Calculated properties

ZrSSe (Se-Zr-S from the bottom) on SnSe₂ bilayer sliding from AbC AbC to AbC BcA stacking, site order bottom to top, uppercase = anion, coherently strained layers; rev-vdW-DF2 (remark: not checked against measurements); lattice parameter: 3.772 Å; change in the electrostatic potential rise from the vacuum below to the vacuum above: 54.6 mV; switchable out-of-plane polarization P_2D (half the absolute change in dipole per area): 0.242 pC/m
baddeleyite-type HfO₂, Cuᵢ-Al_Hf complex, charge +3, spin 1/2, about C1 symmetry, nucleus: O with 1 Cu at 1.80 Å, 1 Al at 2.18 Å and 2 Hf at 2.23 to 2.36 Å, 2.61 Å from the atom with the most spin; HSE06; oxygen-17 hyperfine interaction tensor eigenvalue closest to zero: 0.41 MHz; ¹⁷O A-tensor eigenvalue of intermediate magnitude: 1.29 MHz; ¹⁷O A-tensor eigenvalue of largest magnitude: -14.0 MHz; core-polarization contribution to the ¹⁷O isotropic hyperfine coupling constant: 4.23 MHz
a shorted capacitor of wurtzite Al0.67Sc0.33N (0001) on Pt(111) and under Nb-ended NbN(111), 8 cation planes thick, ordered alloy with zigzag chains of the rarer cation, fcc Pt and rock-salt NbN strained to fit the film, abrupt single-domain model; PBEsol with a finer k-mesh on r²SCAN+rVV10 geometries (remark: not checked against measurements; the top electrode is strained by up to 5.0%); energy of the up-polarized state relative to the down-polarized state: 2.31 J/m2
gaseous AsH(OiPr)2, name: diisopropoxyarsine; ωB97M-V without VV10//ωB97X-D3(BJ); μ: 0.54 D
W_4 on H-terminated α-cristobalite SiO₂(101) (Si-H density 4.9 nm⁻²), lowest-energy geometry found, no chemical reaction with the support; PBEsol (remark: the same calculation in r2SCAN+rVV10 missed its lab check; rests on an intact structure that is metastable against reacting with the surface); binding energy per atom relative to isolated adatoms (positive = bound): 4.08 eV; ΔE per atom relative to bulk metal: 4.56 eV; E_bind per atom, free-atom reference (positive = stable): 4.59 eV
wurtzite GaN in P63mc, Si on Ga's site next to interstitial F, charge 0, Cs symmetry, atom: the defect's Si, with 1 F and 4 N as neighbours; r2SCAN (remark: further local modes may be missing); highest local vibrational mode (LVM) frequency with only this atom allowed to move: 506 cm^-1; single-atom vibrational frequency along the axis of intermediate stiffness with all other atoms frozen: 496 cm^-1; Einstein wavenumber along the softest principal axis (all other atoms fixed): 488 cm^-1
interstitial H in amorphous Ga2O3, 180-atom sample no. 6; HSE06 + transition-state theory with r²SCAN prefactors (remark: a learned potential made the glass; the activation energy is too high, to judge by measurements); base-10 logarithm of the defect diffusivity in cm²/s at 300 °C, Fermi energy at the conduction band edge, with trapping at charge -1: -15.4
amorphous Ga-Zn oxide (Ga:Zn = 2:1), O atom (bonded to 3 Ga at 1.83 to 1.98 Å), defect-free, quenched sample 8; HSE06 on r²SCAN geometries (remark: such values missed their lab check; a learned potential made the glass); ¹⁷O QCC (C_Q): 4.62 MHz
MoC (molybdenum carbide) in P-6m2, chromium impurity atoms dissolved, Δμi ≤ 0 and vacancy E_f ≥ 0 as the only bounds on the rich limits, no limits from other compounds; RPBE on r²SCAN geometries (remark: not checked against measurements); Mo-rich equilibrium activation enthalpy of interstitial diffusion, with its most stable site as the zero of energy: 7.19 eV; C-rich equilibrium activation enthalpy of interstitial diffusion, with its most stable site as the zero of energy: 7.56 eV
single Cl adatom on clean RuO₂(110); RPBE (remark: the same calculation in r2SCAN+rVV10 missed its lab check on barriers; the slab's magnetism may be an artefact); hopping diffusion barrier E_hop along the lowest-barrier direction: 0.564 eV
vacuum-separated ZrO₂ (111) slab containing 6 cation layers and constructed from the monoclinic structure (space group P21/c), Zr-site Al doping in the outermost metal layer, 2 Al and 1 vacant O site per 49 Å² of film, uncapped; r²SCAN on r²SCAN+rVV10 geometries (remark: the same calculation in r2SCAN+rVV10 missed its lab check); dopant segregation energy referenced to the central layers of the film (negative values favour segregation): -0.887 eV per Al
scission of surface-bound CCO into surface-bound CO and a carbon adatom on Ir(100); r²SCAN+rVV10//rev-vdW-DF2 (remark: not checked against measurements); ΔE of reaction with adsorbates at infinite separation: -1.12 eV